With r²SCAN+rVV10, we obtain for melt-quenched amorphous Zr–Ti–La–Sr–O (14.8 at.% Zr, 9 at.% Ti, 8.3 at.% La, 4 at.% Sr and 64 at.% O) (remark: a learned potential made the glass) a harmonic heat capacity at 500 K of 0.525 J/g·K and a harmonic heat capacity at 600 K of 0.541 J/g·K.
With r²SCAN+rVV10, we obtain for melt-quenched amorphous Al–Hf–Si–Sc–O (11.5 at.% Al, 11.1 at.% Hf, 9.3 at.% Si, 3.9 at.% Sc and 64.1 at.% O) (remark: a learned potential made the glass) a harmonic heat capacity at 100 K of 0.163 J/g·K, a harmonic heat capacity at 150 K of 0.258 J/g·K, a harmonic heat capacity at 200 K of 0.337 J/g·K, a harmonic heat capacity at 250 K of 0.400 J/g·K, a harmonic heat capacity at 300 K of 0.449 J/g·K and a harmonic heat capacity at 400 K of 0.517 J/g·K.
With r²SCAN+rVV10, we obtain for melt-quenched amorphous Zr–Si–O (24.7 at.% Zr, 8.7 at.% Si and 66.7 at.% O) (remark: a learned potential made the glass) a harmonic heat capacity at 500 K of 0.606 J/g·K and a harmonic heat capacity at 600 K of 0.631 J/g·K.
Calculations on a-FeMoP (atomic ratio Fe:Mo:P = 83:5:12) with r²SCAN (remark: a learned potential made the glass) yield a harmonic heat capacity at 500 K of 0.439 J/g·K and a harmonic heat capacity at 600 K of 0.444 J/g·K.
Calculations on melt-quenched amorphous Ta–Ga–Ti–O (12.6 at.% Ta, 12.3 at.% Ga, 8.3 at.% Ti and 66.7 at.% O) with r²SCAN+rVV10 (remark: a learned potential made the glass) yield a harmonic heat capacity at 100 K of 0.164 J/g·K, a harmonic heat capacity at 150 K of 0.246 J/g·K, a harmonic heat capacity at 200 K of 0.310 J/g·K, a harmonic heat capacity at 250 K of 0.359 J/g·K, a harmonic heat capacity at 300 K of 0.396 J/g·K and a harmonic heat capacity at 400 K of 0.445 J/g·K.
Calculations on melt-quenched amorphous GeTeS (atomic ratio Ge:Te:S = 13:37:50) with r²SCAN+rVV10 (remark: a learned potential made the glass) yield a harmonic heat capacity at 100 K of 0.217 J/g·K, a harmonic heat capacity at 150 K of 0.263 J/g·K, a harmonic heat capacity at 200 K of 0.290 J/g·K, a harmonic heat capacity at 250 K of 0.306 J/g·K, a harmonic heat capacity at 300 K of 0.316 J/g·K and a harmonic heat capacity at 400 K of 0.327 J/g·K.
Calculations on a-CoYSiP (atomic ratio Co:Y:Si:P = 62:8:6:24) with r²SCAN (remark: a learned potential made the glass) yield a harmonic heat capacity at 100 K of 0.221 J/g·K, a harmonic heat capacity at 150 K of 0.313 J/g·K, a harmonic heat capacity at 200 K of 0.367 J/g·K, a harmonic heat capacity at 250 K of 0.398 J/g·K, a harmonic heat capacity at 300 K of 0.418 J/g·K and a harmonic heat capacity at 400 K of 0.440 J/g·K.
Calculations on amorphous Ge32S48Te20 with r²SCAN+rVV10 (remark: a learned potential made the glass) yield a harmonic heat capacity at 500 K of 0.375 J/g·K and a harmonic heat capacity at 600 K of 0.379 J/g·K.
With r²SCAN+rVV10, we obtain for melt-quenched amorphous Zr–Ti–O (17 at.% Zr, 16.3 at.% Ti and 66.7 at.% O) (remark: a learned potential made the glass) a harmonic heat capacity at 100 K of 0.196 J/g·K, a harmonic heat capacity at 150 K of 0.319 J/g·K, a harmonic heat capacity at 200 K of 0.417 J/g·K, a harmonic heat capacity at 250 K of 0.490 J/g·K, a harmonic heat capacity at 300 K of 0.543 J/g·K and a harmonic heat capacity at 400 K of 0.611 J/g·K.
Calculations on melt-quenched amorphous Si–Sr–O–N (32.5 at.% Si, 10.8 at.% Sr, 18.7 at.% O and 38 at.% N) with r²SCAN+rVV10 (remark: a learned potential made the glass) yield a harmonic heat capacity at 500 K of 0.747 J/g·K and a harmonic heat capacity at 600 K of 0.792 J/g·K.
Calculations on melt-quenched amorphous WSiP (atomic ratio W:Si:P = 55:21:24) with r²SCAN (remark: a learned potential made the glass) yield a harmonic heat capacity at 100 K of 0.114 J/g·K, a harmonic heat capacity at 150 K of 0.150 J/g·K, a harmonic heat capacity at 200 K of 0.172 J/g·K, a harmonic heat capacity at 250 K of 0.186 J/g·K, a harmonic heat capacity at 300 K of 0.194 J/g·K and a harmonic heat capacity at 400 K of 0.204 J/g·K.
With r²SCAN+rVV10, we obtain for melt-quenched amorphous InSiTe (atomic ratio In:Si:Te = 12:35:53) (remark: a learned potential made the glass) a harmonic heat capacity at 500 K of 0.265 J/g·K and a harmonic heat capacity at 600 K of 0.267 J/g·K.
Calculations on melt-quenched amorphous Hf–Si–Al–O (16.5 at.% Hf, 12 at.% Si, 5.8 at.% Al and 65.7 at.% O) with r²SCAN+rVV10 (remark: a learned potential made the glass) yield a harmonic heat capacity at 500 K of 0.470 J/g·K and a harmonic heat capacity at 600 K of 0.492 J/g·K.
With r²SCAN+rVV10, we obtain for melt-quenched amorphous Ta–Si–O (21.7 at.% Ta, 8 at.% Si and 70.3 at.% O) (remark: a learned potential made the glass) a harmonic heat capacity at 100 K of 0.141 J/g·K, a harmonic heat capacity at 150 K of 0.207 J/g·K, a harmonic heat capacity at 200 K of 0.258 J/g·K, a harmonic heat capacity at 250 K of 0.299 J/g·K, a harmonic heat capacity at 300 K of 0.330 J/g·K and a harmonic heat capacity at 400 K of 0.375 J/g·K.
Calculations on amorphous Si49H40N11 at 1.806 g/cm³ with r²SCAN+rVV10 (remark: a learned potential made the glass) yield a harmonic heat capacity at 500 K of 1.16 J/g·K and a harmonic heat capacity at 600 K of 1.23 J/g·K.
Calculations on melt-quenched amorphous Si–Ti–O (28 at.% Si, 5.3 at.% Ti and 66.7 at.% O) with r²SCAN+rVV10 (remark: a learned potential made the glass) yield a harmonic heat capacity at 500 K of 0.937 J/g·K and a harmonic heat capacity at 600 K of 0.997 J/g·K.